Calculated properties

compound; case; functional; remark; thermodynamic threshold energy at 0 K [eV]
gas-phase dissociative electron attachment e⁻ + RuCpEt → RuEt⁻ + Cp; -; B2GP-PLYP-D3(BJ)//ωB97X-D3(BJ); not checked against measurements; 3.98
gas-phase electron–BClBr collision process yielding the BCl⁺ fragment ion, a neutral Br atom and 2 free electrons; -; ωB97M-V//ωB97X-D3(BJ); not checked against measurements; 12.45
gas-phase dissociative electron attachment e⁻ + InEt(hmds) → In(hmds) + C2H5⁻; hmds: bis(trimethylsilyl)amido; PBE0-D3(BJ)//ωB97X-D3(BJ); not checked against measurements; 0.92
the gas-phase dissociative electron attachment e⁻ + LaH2(NH2) → LaH(NH2)⁻ + H; -; B2GP-PLYP-D3(BJ)//ωB97X-D3(BJ); not checked against measurements; 2.11
gas-phase dissociative ionization e⁻ + SnMe(OH) → SnMe⁺ + OH + 2 e⁻; -; ωB97M-V//ωB97X-D3(BJ); not checked against measurements; 10.64
reaction SnF2(OH)(g) + e⁻ → SnF2(g) + OH⁻(g); -; PBE0-D3(BJ)//ωB97X-D3(BJ); not checked against measurements; 0.01
the gas-phase ion-pair formation e⁻ + BrF3 → BrF2⁺ + F⁻ + e⁻; -; ωB97M-V//ωB97X-D3(BJ); not checked against measurements; 9.49
the gas-phase dissociative electron attachment e⁻ + GeMeF3 → GeMeF2 + F⁻; -; B2GP-PLYP-D3(BJ)//ωB97X-D3(BJ); not checked against measurements; 2.17
gas-phase ion-pair formation e⁻ + Hf(OMe)4(AsH3) → Hf(OMe)4⁻ + AsH3⁺ + e⁻; -; PBE0-D3(BJ)//ωB97X-D3(BJ); not checked against measurements; 10.48
CF3⁻ + CF3 channel of DEA to gaseous C2F6; parent molecule: hexafluoroethane; CCSD(T)//ωB97X-D3(BJ); not checked against measurements; 2.43
e + GaBr3(THF) → GaBr2(THF) + Br⁻ (dissociative attachment, gas phase); thf: tetrahydrofuran; B2GP-PLYP-D3(BJ)//ωB97X-D3(BJ); not checked against measurements; 0.65
gas-phase electron–RuO2(OH)2 collision process yielding the RuO(OH)2⁺ fragment ion, a neutral O atom and 2 free electrons; -; PBE0-D3(BJ)//ωB97X-D3(BJ); not checked against measurements; 13.19
gas-phase dissociative electron attachment e⁻ + SnCp(OH) → Sn(OH) + Cp⁻; -; r²SCAN-D4//ωB97X-D3(BJ); not checked against measurements; 0.92
the gas-phase dissociative ionization e⁻ + V(SH)3 → V(SH)2 + SH⁺ + 2 e⁻; -; r²SCAN-D4//ωB97X-D3(BJ); not checked against measurements; 13.54
dissociative electron capture by gaseous GeH3(NCO) to give GeH2(NCO) + H⁻; -; PBE0-D3(BJ)//ωB97X-D3(BJ); not checked against measurements; 2.80
the gas-phase dissociative electron attachment e⁻ + RuCpH(CO) → RuH(CO)⁻ + Cp; -; PBE0-D3(BJ)//ωB97X-D3(BJ); "not checked against measurements; a ground state's spin is unsure"; 2.78
dissociative electron capture by gaseous TiOF2 to give TiF2 + O⁻; -; PBE0-D3(BJ)//ωB97X-D3(BJ); not checked against measurements; 5.12
the gas-phase dissociative electron attachment e⁻ + BH2(NHtBu) → BH2⁻ + NHtBu; -; PBE0-D3(BJ)//ωB97X-D3(BJ); "not checked against measurements; a ground state's spin is unsure"; 5.32
H⁺ + NO3⁻ ion-pair channel of gas-phase HNO3 under electron impact; parent molecule: nitric acid; ωB97M-V//ωB97X-D3(BJ); not checked against measurements; 13.84
dissociative ionization of gaseous In(O)H into InO + H⁺ + 2 e⁻ by electron impact; -; ωB97M-V//ωB97X-D3(BJ); "not checked against measurements; unsure, as CCSD(T) disagrees"; 15.82
F-loss channel forming Co(CO)3⁻ in DEA to gaseous CoF(CO)3; -; ωB97M-V//ωB97X-D3(BJ); "not checked against measurements; far from the other functionals; the double hybrid and the other functionals disagree; a ground state's spin is unsure"; 3.07
dissociative ionization of gaseous MgF(NH2) into Mg(NH2) + F⁺ + 2 e⁻ by electron impact; -; B2GP-PLYP-D3(BJ)//ωB97X-D3(BJ); not checked against measurements; 23.41
the gas-phase dissociative electron attachment e⁻ + CH2Br → CH2⁻ + Br; -; B2GP-PLYP-D3(BJ)//ωB97X-D3(BJ); not checked against measurements; 2.77
the gas-phase dissociative electron attachment e⁻ + ReO(NH2) → ReO + NH2⁻; -; B2GP-PLYP-D3(BJ)//ωB97X-D3(BJ); "not checked against measurements; a ground state's spin is unsure; lacks the spin-orbit correction"; 3.63
dissociative ionization of gaseous Al(CF3)Cl2 into Al(CF3)Cl + Cl⁺ + 2 e⁻ by electron impact; -; ωB97M-V//ωB97X-D3(BJ); not checked against measurements; 18.03
the gas-phase dissociative ionization e⁻ + RuMe3 → RuMe2⁺ + CH3 + 2 e⁻; -; B2GP-PLYP-D3(BJ)//ωB97X-D3(BJ); not checked against measurements; 9.77
the gas-phase ion-pair formation e⁻ + RuS2 → RuS⁺ + S⁻ + e⁻; -; CCSD(T)//ωB97X-D3(BJ); "not checked against measurements; some of this molecule's thresholds have a large triples correction; a ground state's spin is unsure"; 10.11
gas-phase dissociative ionization e⁻ + SiMe2Cl2 → SiMeCl2 + CH3⁺ + 2 e⁻; -; r²SCAN-D4//ωB97X-D3(BJ); not checked against measurements; 13.81
gas-phase dissociative ionization e⁻ + GeCl3(dmae) → GeCl3 + dmae⁺ (rearranged) + 2 e⁻; dmae: 2-dimethylaminoethoxo; B2GP-PLYP-D3(BJ)//ωB97X-D3(BJ); not checked against measurements; 8.70
the gas-phase dissociative ionization e⁻ + SiMe3(iBu) → SiMe2(iBu)⁺ + CH3 + 2 e⁻; -; r²SCAN-D4//ωB97X-D3(BJ); not checked against measurements; 9.60
H-loss channel forming CFBrI⁻ in DEA to gaseous CHFBrI; -; ωB97M-V//ωB97X-D3(BJ); not checked against measurements; 1.65
gas-phase dissociative ionization e⁻ + GaH(NEtMe) → GaH⁺ + NEtMe + 2 e⁻; -; ωB97M-V//ωB97X-D3(BJ); not checked against measurements; 9.96